At the r²SCAN level, ordered Si<sub>0.5</sub>Sn<sub>0.5</sub> (P-6m2, no. 187) shows a c<sub>33</sub> of 149.0 GPa, a c<sub>44</sub> of 31.67 GPa, a ν<sub>H</sub> of 0.230, an estimated Vickers hardness (empirical correlation) of 6.302 GPa, a longitudinal sound velocity v<sub>l</sub> (polycrystalline) of 5.146 km s⁻¹ and a polycrystalline shear wave velocity of 3.047 km s⁻¹.
According to GGA-PBE, ordered Sc<sub>0.5</sub>In<sub>0.25</sub>Al<sub>0.25</sub>N (P2/m, no. 10) has a formation energy of -1.1 eV atom⁻¹.
According to HSE06@PBE, NaMgLaMoO<sub>6</sub> (F-43m, no. 216) has a calculated band gap of 3.8 eV.
At the LDA level, GeSb2S4 (R3m) (+1.5% biaxial strain in the (0001) plane) shows a strain energy E<sub>s</sub> of 3.402 meV atom⁻¹ and a mean in-plane stress (negative in compression) of 1.615 GPa.